First-principles data

Within DFT-HSE06, cubic W$_{6}$MoSn [Pm-3] (remark: without LO-TO splitting) is found to have a top optical phonon of 238 cm⁻¹.
Within AM05, trigonal SrMoF$_{6}$ [P312] (ε$_{biax}$ = +1.6% in the (11-20) plane) is found to have a net moment of 0.25 μB per atom.
orthorhombic Li$_{3}$Nb$_{2}$VCo$_{3}$Al$_{3}$ [Imm2] was studied in revPBE0, where its bulk modulus equals 156 GPa.
triclinic Ba$_{3}$Sc$_{2}$ZrS$_{5}$O$_{4}$ [P1] was studied in DFT-PBEsol, where its mean electron mass equals 2.19 electron masses.
tetragonal Ir$_{3}$Si$_{2}$Al [P4/mmm] was studied in r2SCAN-L, where its density of states within about 0.2 eV of the Fermi level equals 0.263 states/eV per atom.
orthorhombic IrB$_{2}$ [Pmmn] was studied in RPA@r2SCAN, where its energy of formation equals -0.05 eV per atom.
Within RPA@r2SCAN, BeZn2O3 [Imm2] is found to have an energy of formation of -2.12 eV per atom.
Within DFT-r2SCAN, CaFe2Al3 [P4/mmm] (on the lattice of CaRu2Al3) is found to have a density of states within about 0.2 eV of the Fermi level of 0.511 states/eV per atom, a spin polarisation near the Fermi level of -31.05 % and a largest spin moment on one atom of 2.418 μB.
Within BLYP, tetragonal Ni$_{5}$SiP [P4/mmm] (remark: doubtful: it includes the strain energy of another functional's geometry) is found to have an energy of formation of -0.30 eV per atom.
monoclinic ordered AgSe$_{0.75}$S$_{0.25}$ [Pm] was studied in PET-OMat-S (machine-learned potential) (remark: doubtful: the cell and its end members may not have kept one structure), where its energy of mixing from AgSe and AgS in the C2/m structure equals 2.888 meV/atom.
trigonal SiBiSe$_{3}$ [P-31m] was studied in DFT (LDA), where its hole mass (harmonic mean over directions) equals 0.259 m_e, its shear modulus (Hill average) equals 14.55 GPa, its Young's modulus (Hill average) equals 37.57 GPa, its elastic constant C11 equals 80.12 GPa and its elastic constant C12 equals 31.96 GPa.
Within HISS, orthorhombic Rb$_{2}$P$_{2}$SO$_{5}$ [Imm2] (in the Cs$_{2}$P$_{2}$SO$_{5}$ lattice) is found to have a calculated band gap of 6.12 eV.
Within DFT-r2SCAN, NbRuIr [P63/mmc] is found to have a resistivity from phonons at 300 K (in the basal plane) of 29.37 μΩ cm, a resistivity from phonons at 300 K (along c) of 22.60 μΩ cm, an electron-phonon coupling constant λ of 0.463 and an electrons' mean free path at 300 K of 7.086 nm.
KGeP [R3m] was studied in DFT (LDA), where its elastic constant C13 equals 18.49 GPa, its elastic constant C33 equals 79.57 GPa, its elastic constant C44 equals 25.07 GPa, its Poisson's ratio (Hill average) equals 0.221, its longitudinal speed of sound in a polycrystal equals 4.979 km/s and its transverse speed of sound in a polycrystal equals 2.978 km/s.
Within DFT-r2SCAN, rhombohedral PdPbCl$_{6}$ [R-3m] (remark: doubtful: two programs disagree under PBEsol) is found to have a mean electronic relative permittivity of 5.199 and a long-wavelength refractive index (mean over directions) of 2.280.
TiZr2S3Se3 [P3m1] was studied in HSE06+D3(BJ), where its energy of formation equals -1.59 eV per atom.